We ran DFT (PBEsol) on RuTi$_5$ (Cmmm) (+3% uniaxial strain along [100]) and found that its density of states within about 0.2 eV of the Fermi level is 1.292 states/eV per atom, its energy relative to the unstrained cell is 7.691 meV/atom and its uniaxial stress, positive in tension is 5.110 GPa.

When Sn$_2$RbCsO$_3$ (R$\bar{3}$m) is calculated with DFT-LDA, the elastic constant C13 is 5.85 GPa, the elastic constant C33 is 41.85 GPa, the elastic constant C44 is 16.13 GPa, the Poisson's ratio (Hill average) is 0.192, the longitudinal speed of sound in a polycrystal is 3.455 km/s and the transverse speed of sound in a polycrystal is 2.132 km/s.

When InAgC$_4$N$_4$ (P$\bar{4}$3m) (at 1.5 GPa) is calculated with DFT-LDA, the volume is 23.5 Å³ per atom.

When Au$_2$CuY (I4/mmm) (on the lattice of YPtAu2) is calculated with HSE06 hybrid DFT, the computed band gap is 0.00 eV.

We ran vdW-DF on Cu$_7$Ge (Fm$\bar{3}$m) and found that its formation energy is 0.04 eV per atom.

We ran DFT (PBEsol) on HfScP$_2$ (C2/m) and found that its density of states within about 0.4 eV of the Fermi level is 0.337 states/eV per atom.

When NbZr$_2$ (Cmcm) is calculated with DFT (PBEsol) (remark: doubtful), the electron-phonon coupling constant λ is 1.734 and the electrons' mean free path at 300 K is 1.114 nm.

When ordered ZnZr$_{0.5}$Ti$_{0.5}$O$_3$ (R3) is calculated with PBE0+SOC, the lowest optical phonon at the zone centre (negative if imaginary) is 104.5 cm⁻¹.

When wurtzite BeS (+1.5% biaxial strain in the (11-20) plane, other dimensions held) is calculated with DFT-LDA, the energy relative to the unstrained cell is 4.541 meV/atom and the mean in-plane stress, positive in tension is 3.636 GPa.

When ordered Sc$_{0.2}$Ga$_{0.8}$N (I4/m) is calculated with r2SCAN meta-GGA (remark: doubtful), the hole mass (harmonic mean over directions) is 0.553 m_e.

We ran DFT (PBEsol) on PdNbTa (P4/nmm) and found that its phonon-limited resistivity at 300 K is 19.1 μΩ cm.

We ran r2SCAN meta-GGA on InHgRbF$_6$ (P312) and found that its volume is 19.7 Å³ per atom.

When ScTe (P63/mmc) (at 3 GPa) is calculated with PET-OMat-S (machine-learned potential) (remark: without LO-TO splitting), the highest zone-center phonon is 231 cm⁻¹.

When Zn$_3$PbTeS$_3$ (Pm) is calculated with r2SCAN50, the computed band gap is 4.28 eV.

When Au$_3$Mo (Pmmn) is calculated with DFT-LDA, the magnetic moment is 0.15 μB per atom.

We ran r2SCAN meta-GGA on NiCo$_3$Rh$_2$Ti$_2$ (Fmmm) (+1.2% uniaxial strain along [001]) and found that its density of states within about 0.2 eV of the Fermi level is 0.903 states/eV per atom, its energy relative to the unstrained cell is 1.264 meV/atom and its uniaxial stress, positive in tension is 2.793 GPa.